Simulation summary

Within r2SCAN on r2SCAN+rVV10 geometries, a C atom (bonded to 3 H and C; one of 2 alike) of intact adsorbed tricarbonyl(2,3-dimethylbutadiene)ruthenium on clean Mo(110) surface (adsorption density 0.89 nm⁻²) (remark: at best metastable, as a reacted form is lower) is found to have a Bader atomic charge q(C) in the electronic ground state of 0.00 e. Within r2SCAN on r2SCAN+rVV10 geometries, a C atom (bonded to 3 H and N; one of 10 alike) of intact adsorbed Ta(NMe2)5 on bare Ir(111) (coverage 0.98 per nm²) (remark: partly dissociated, with a bond stretched by over 18%) is found to have a Bader atomic charge q(C) in the electronic ground state of 0.41 e and a difference between the highest and lowest initial-state C 1s shifts of like atoms of 0.45 eV. Within r2SCAN on r2SCAN+rVV10 geometries, a C atom (in C6H17HfN2; bonded to 3 H and N; 3.2 Å above the adsorbate-free surface's top heavy atom) of the adsorbed product of the step O-Hf(NEtMe)3* + H2 → O-HfH(NEtMe)2* + HNEtMe (earlier: Hf(NEtMe)4 binds at O-H and loses NEtMe as HNEtMe) on α-cristobalite SiO2(101) with 4.9 single silanols per nm² (coverage 0.61 per nm²) (remark: the product may have lower forms) is found to have a Bader atomic charge q(C) in the electronic ground state of 0.36 e, a final-state partial charge on C from Bader analysis, including the charge of the core hole of -0.77 e and a core-hole-induced increase in the adsorbate's Bader electron count (overestimates CT) of 0.10. Carbon-site chlorine paired with antisite carbon on the silicon sublattice in 4H-SiC (4H polytype, charge +1, on the C site with 4 Si at 1.88 to 1.90 Å and the Si site with 4 C at 1.88 to 1.89 Å, atom: C with 3 C at 1.61 to 1.62 Å, part of the defect) was studied in r2SCAN meta-GGA, where its ground-state q_Bader(C) equals -0.31 e. Within r2SCAN on r2SCAN+rVV10 geometries, a C atom (in CH3O; bonded to 3 H and O) of reacted SiMe3(OMe) (split into C3H9Si (on O) and CH3O (on Hf)) on hydroxylated m-HfO2(-111) slab with 2.3 singly coordinated and 2.3 bridge-bonded OH groups per nm² of surface (adsorption density 0.76 nm⁻²) (remark: other products may be lower) is found to have a Bader atomic charge q(C) in the electronic ground state of 0.54 e, a final-state partial charge on C from Bader analysis, including the charge of the core hole of -0.58 e and a core-hole-induced increase in the adsorbate's Bader electron count (overestimates CT) of 0.16. Within r2SCAN on r2SCAN+rVV10 geometries, a C atom (bonded to 3 F and C) of intact adsorbed CF3COOH on clean (100) surface of silicon with p(2×2) ordering of buckled dimers (adsorption density 0.85 nm⁻²) (remark: at best metastable, as a reacted form is lower; less sure, as electrons probably drifted into a level that the hole pulls down) is found to have a final-state partial charge on C from Bader analysis, including the charge of the core hole of 0.87 e and a core-hole-induced increase in the adsorbate's Bader electron count (overestimates CT) of 0.26. Within r2SCAN on r2SCAN+rVV10 geometries, a C atom (bonded to 2 H, C and Ru) of intact adsorbed RuCpEt(CO)2 on bare Ru(0001) (coverage 0.99 per nm²) (remark: at best metastable, as a reacted form is lower) is found to have a Bader atomic charge q(C) in the electronic ground state of -0.14 e, a final-state partial charge on C from Bader analysis, including the charge of the core hole of -1.05 e and a core-hole-induced increase in the adsorbate's Bader electron count (overestimates CT) of 0.73. A C atom (in C5MoO5; bonded to O and Mo; one of 5 alike) of reacted Mo(CO)6 (split into C5MoO5 (on Co and Si) and CO (on Co)) on bare CoSi2(111), ending in a Si-Co-Si trilayer (coverage 0.91 per nm²) was studied in r2SCAN on r2SCAN+rVV10 geometries (remark: other products may be lower), where its Bader atomic charge q(C) in the electronic ground state equals 0.83 e, its final-state partial charge on C from Bader analysis, including the charge of the core hole equals 0.22 e, its core-hole-induced increase in the adsorbate's Bader electron count (overestimates CT) equals 0.84 and its difference between the highest and lowest initial-state C 1s shifts of like atoms equals 0.11 eV. A C atom (in C3H9Si; bonded to 3 H and Si; one of 3 alike) of the adsorbed product of the step O-H* + SiMe3(NMe2) → O-SiMe3* + HNMe2 on amorphous Al2O3 with 7.2 OH per nm² (coverage 0.90 per nm²) was studied in r2SCAN on r2SCAN+rVV10 geometries (remark: one small patch, and a learned potential made the glass; the surface is metastable, as it has a lower form; the product may have lower forms), where its Bader atomic charge q(C) in the electronic ground state equals -0.61 e, its final-state partial charge on C from Bader analysis, including the charge of the core hole equals -1.35 e and its core-hole-induced increase in the adsorbate's Bader electron count (overestimates CT) equals 0.07. A C atom (bonded to H and 2 C; one of 2 alike) of intact adsorbed NiCp2 on clean RuAl(110) slab (adsorption density 1.00 nm⁻²) was studied in r2SCAN on r2SCAN+rVV10 geometries (remark: partly dissociated, with a bond stretched by over 18%), where its Bader atomic charge q(C) in the electronic ground state equals -0.19 e, its final-state partial charge on C from Bader analysis, including the charge of the core hole equals -1.29 e and its core-hole-induced increase in the adsorbate's Bader electron count (overestimates CT) equals 0.78. Within r2SCAN on r2SCAN+rVV10 geometries, a C atom (bonded to 3 H and N; one of 8 alike) of gaseous tetrakis(dimethylamino)germane (Ge(NMe2)4) (single molecule in vacuum) is found to have a Bader atomic charge q(C) in the electronic ground state of 0.40 e and a final-state partial charge on C from Bader analysis, including the charge of the core hole of -0.76 e.